DFT (r2SCAN) gives the 24 Zn atoms in a-InGaZnO4 cooled at a rate of 270 × 10¹² K/s (defect-free, quenched sample 8) (remark: not checked against measurements; a learned potential made the glass) an atom-to-atom spread (1σ) of the initial-state Zn 1s shift of 0.29 eV, a lowest initial-state Zn 1s core-level shift (CLS) with respect to the mean binding energy of -0.72 eV and a most positive initial-state Zn 1s chemical shift from the average binding energy of these zinc atoms of 0.54 eV.